Task: estimate the HISS result for near-interface N_O in the SiO2/Si3N4 system (0.3 Å into the amorphous SiO2 from interface 2, at a site bonded to 2 Si) (remark: one site in one model; the same calculation in HSE06 missed its lab check).
Answer: transition level above valence band of amorphous Si3N4 (0/-1) 1.01 eV